First-principles data

r2SCAN with semicore states predicts that an O atom (bonded to 2 In and 2 Zn at 1.90 to 2.28 Å) (the higher in coupling of 2 such) in a-InGaZnO₄ (cooling rate 270 K/ps) (defect-free, melt-quenched sample 6) (remark: such values missed their lab check; a learned potential made the glass) has a C_Q (e²qQ/h) of ¹⁷O of 1.32 MHz.

RPBE//rev-vdW-DF2 gives the conversion of adsorbed RhCl(CO)₂ and adsorbed zinc into adsorbed Rh(CO)₂ and adsorbed ZnCl on Rh(111) (remark: this method puts whole depositions too far uphill) a Δ_rE for separately adsorbed species of -0.38 eV.

transition-state theory on r2SCAN+rVV10 gives a single Cu adatom on W(110) under 3% of biaxial compression (remark: not checked against measurements) a jump rate per path along the easiest diffusion direction at 25 °C of 7.1e+06 s⁻¹, a jump rate per path along the easiest diffusion direction at 100 °C of 7.7e+07 s⁻¹, a jump rate per path along the easiest diffusion direction at 250 °C of 1.2e+09 s⁻¹ and a jump rate per path along the easiest diffusion direction at 400 °C of 5.4e+09 s⁻¹.

r2SCAN-D4//PBE0-D3(BJ) gives the gas-phase reaction Ru(dmpd)2 + NH3 → Ru(dmpd)(NH2) + Hdmpd (dmpd: 2,4-dimethylpentadienyl) (remark: not checked against measurements) an enthalpy of reaction at 298 K of 161.1 kJ mol⁻¹.

r2SCAN+rVV10 predicts that the reaction O-H* + Hf(NMe2)4 → O-Hf(NMe2)3* + HNMe2 (Hf(NMe2)4 = tetrakis(dimethylamido)hafnium) at a full inhibitor layer of butylphosphonic acid (bound by BuPO3H2 + OH* → PC4H10O3* + H2O; 3.3 per nm²), less one molecule per cell, on non-crystalline HfO₂ with 6.7 surface OH groups per square nanometer (cell footprint 1.19 nm²) (remark: not checked against measurements; one patch of a glass that a learned potential made; other bonds change too) has an adsorbed-product state energy with respect to the isolated reactants of -2.85 eV and a reaction energy from the separated reactants to the separated products of -2.60 eV.

transition-state theory on optB88-vdW//r2SCAN+rVV10 gives the reaction [C4H7O2]* + MoCl5 → Cl* + [C4H7O2]MoCl4* at a full inhibitor layer of butanoic acid (bound by nPrCOOH + OH* → C4H7O2* + H2O; 4.5 per nm²), less one molecule per cell, on amorphous Al2O3 with 7.2 OH per nm² (1.11 nm² cell, gas at 10 Pa) (remark: not checked against measurements; an unconfirmed saddle; one patch of a glass that a learned potential made; the product can fall back, so it assumes a further step that takes 1 s; the reference layer relaxed to a lower form; the slab has a lower form; with estimated vibrations) a log₁₀ of the net reaction rate per surface site (s⁻¹) at 250 °C, side reactions ignored of -15.8, a log₁₀ of the net reaction rate per surface site (s⁻¹) at 400 °C, side reactions ignored of -13.8 and a log₁₀ of the net reaction rate per surface site (s⁻¹) at 550 °C, side reactions ignored of -13.8.

PBEsol ΔSCF on r2SCAN+rVV10 geometries predicts that a C atom (bonded to H, C and N; one of 2 alike) of intact adsorbed 1,3-dimethylimidazol-2-ylidene on SiO₂ (amorphous, Si-CH₃ coverage 4.1 nm⁻²) (coverage = 0.69/nm2) (remark: not checked against measurements; one small patch, and a learned potential made the glass) has a core-level C 1s binding-energy shift (relative to C bonded to H, C and N in gaseous IMe) of 0.42 eV.

r2SCAN predicts that an In atom (bonded to 6 O; 3.47 Å from the defect) at interstitial H (charge -1; as H on metal; nearest metals Zn at 1.7 Å, Zn at 1.7 Å, In at 2.7 Å, In at 3.2 Å and Zn at 3.4 Å) in amorphous In-Ga-Zn oxide (In:Ga:Zn = 2:1:2) (remark: such values missed their lab check, which had only other elements; a learned potential made the glass; usually not the lowest form at this charge) has a C_Q(¹¹⁵In) of -228 MHz and an asymmetry parameter η of the electric field gradient tensor of 0.71.

r2SCAN gives hcp Ru(101̄0) with 16.3 nm⁻² of O, randomly deposited and then annealed (mean of 2 samples, cut with its top layer 0.78 Å above the next, 92 Å² surface cell) a mean Ru-O bond length between added atoms and substrate of 1.98 Å.

LDA predicts that cation-deficient wurtzite Al₀.₆₇Sc₀.₃₃N with 2.08% of cation sites vacant to compensate Ti on 6.25% of cation sites (fully relaxed, one Al₂₈Sc₁₆Ti₃N₄₈ SQS, uniform switching through the layered hexagonal (P6_3/mmc) structure) (remark: the same calculation in r2SCAN+rVV10 missed its lab check; real films switch at far lower fields) has an intrinsic coercive field for forward switching, from the steepest slope of the energy path of 3.5 MV/cm and an intrinsic coercive field from the maximum slope of the switching path, backward of 2.5 MV/cm.

HSE06 gives the Σ9 (771)/(-5-57)[1-10] asymmetric tilt grain boundary in diamond-cubic Ge (remark: not checked against measurements; a lower structure may exist; may not be converged) a W_sep (work of separation) of 1.94 J m⁻².

non-spin-polarized r2SCAN+rVV10//rev-vdW-DF2 in VASP predicts that the reaction C2H5* → CH3* + CH2* on hexagonal MoSi2(10-11) (remark: the same calculation in rev-vdW-DF2 missed its lab check; these minima needn't be the lowest) has a ΔE‡_fwd relative to the local minimum adjoining the TS on the reactant side of 2.185 eV and an E_a,rev from the local minimum directly following the TS of 1.478 eV.